DFT results

Cs2TeOF4 (Cmcm) by r2SCAN shifted to the HSE06 gap => refractive index in the long-wavelength limit 1.61, ion-clamped dielectric constant 2.58, real refractive index (589 nm) 1.62, static electronic birefringence 0.019, birefringence at a wavelength of 589 nm 0.020, V_d 48
cesium cadmium ruthenium bromide (CsCdRuBr6) (#5) by r2SCAN+rVV10 shifted to the HSE06 gap => refractive index in the long-wavelength limit 1.91, ion-clamped dielectric constant 3.64, real refractive index (589 nm) 2.25, static electronic birefringence 0.077, birefringence at a wavelength of 589 nm 0.665, E_onset (direct absorption, α = 1/μm) 2.00 eV
Rb2MnBr3Cl (#40) by r2SCAN+U+rVV10 shifted to the HSE06 gap => refractive index in the long-wavelength limit 1.68, ion-clamped dielectric constant 2.81, real refractive index (589 nm) 1.70, static electronic birefringence 0.016, birefringence at a wavelength of 589 nm 0.018, V_d 36
rubidium iron sulfide (Rb4FeS4) (#137) by r2SCAN+rVV10 shifted to the HSE06 gap => refractive index in the long-wavelength limit 2.31, ion-clamped dielectric constant 5.33, real refractive index (589 nm) 2.01, static electronic birefringence 0.258, birefringence at a wavelength of 589 nm 0.114, E_onset (direct absorption, α = 1/μm) 0.83 eV